First-principles data

formula, case, method, remark, log10 k_ads→TS (k in s⁻¹) at 100 °C, log10 k_ads→TS (k in s⁻¹) at 200 °C, log10 k_ads→TS (k in s⁻¹) at 300 °C, log10 k_ads→TS (k in s⁻¹) at 400 °C
H-terminated Si(100)-(2×1) with one H per dimer atom, "reaction Si-H* + ZrCp(NMe2)3 → Si-Zr(C5H5)(NMe2)2* + HNMe2 (ligand exchange on a hydrogen-ended surface), slab model with a 1.18 nm² lateral cell", transition-state theory on HSE06-D3(BJ)//r2SCAN+rVV10, not checked against measurements; a lower path may exist, 5.7, 7.1, 8.0, 8.7